{"formula": "Zr (0001) [P6₃/mmc]/LaYO₃ (100) [Pnma]", "xc": "r2SCAN+rVV10 with HSE06 band edges", "remark": "this method failed a lab check: a barrier's change between two metals on one substrate", "electron barrier [eV]": 1.63, "hole barrier [eV]": 4.73}
{"formula": "CoSi (111) [P2₁3]/AlN (0001)A [P6₃mc]", "xc": "r2SCAN+rVV10 with HSE06 band edges", "remark": "this method failed a lab check: a barrier's change between two metals on one substrate", "electron barrier [eV]": 2.67, "hole barrier [eV]": 2.98}
{"formula": "MnSi on SiGe(110)", "xc": "r2SCAN with HSE06 band edges", "electron barrier [eV]": 0.639, "hole barrier [eV]": 0.395}
{"formula": "LaH₂ (111) [Fm3̄m]/RuSb₂ (101) [Pnnm]", "xc": "r2SCAN+rVV10 with HSE06 band edges", "remark": "this method failed a lab check: a barrier's change between two metals on one substrate", "electron barrier [eV]": 0.390, "hole barrier [eV]": 0.132}
{"formula": "Au (111) [Fm3̄m]/SiSe₂ (110) [Ibam], fit 4", "xc": "r2SCAN+rVV10 with HSE06 band edges", "remark": "this method failed a lab check: a barrier's change between two metals on one substrate", "electron barrier [eV]": 0.808, "hole barrier [eV]": 1.85}
{"formula": "Ir (111)/single-layer MoS₂", "xc": "r2SCAN+rVV10 with HSE06 band edges", "remark": "this method failed a lab check: a barrier's change between two contacts, against spectra", "electron barrier [eV]": 0.741, "hole barrier [eV]": 1.34}
{"formula": "MoP (101̄0) [P6̄m2]/ScTaO₄ (010) [P2/c]", "xc": "r2SCAN+rVV10 with HSE06 band edges", "remark": "this method failed a lab check: a barrier's change between two metals on one substrate", "electron barrier [eV]": 1.78, "hole barrier [eV]": 4.01}
{"formula": "YSe (100) [Fm3̄m]/InP (110) [F4̄3m]", "xc": "r2SCAN+rVV10 with HSE06 band edges", "remark": "this method failed a lab check: a barrier's change between two metals on one substrate", "electron barrier [eV]": 0.575, "hole barrier [eV]": 0.807}